Simulation summary

matlockite-type SrBrF [P4/nmm] / HSE06 / calculated bandgap 6.46 eV
RbKTeSe2 [Cmc21] / GW (G0W0 from r2SCAN) / calculated bandgap 1.72 eV
karrooite (MgTi2O5) [Cmcm] / HSE06 / calculated bandgap 4.49 eV [experimental value: band gap 3.6 eV (298 K)]
LiHg(BF4)F2 [P1, No. 1] / HSE06 / calculated bandgap 6.37 eV
Ca2Zr2S5 [P-3m1, No. 164] / r²SCAN / calculated bandgap 0.00 eV
Rb3(CO3)F [R-3c, No. 167] / HSE06 / calculated bandgap 5.39 eV
Na2SiTe4 [P-1] / r²SCAN / calculated bandgap 1.70 eV
Li2SiF6 [P-3m1, No. 164] / HSE06 / calculated bandgap 9.12 eV